Simulation summary

LDA (VWN) predicts that tin(IV) sulfide (No. 194) (remark: doubtful: it includes the strain energy of another functional's geometry) has an energy relative to the Fd-3m structure of 267.4 meV/atom.
LAK predicts that willemite-II silicon nitride (No. 220) (remark: doubtful: it includes the strain energy of another functional's geometry) has an energy relative to the Fd-3m structure of -124.0 meV/atom.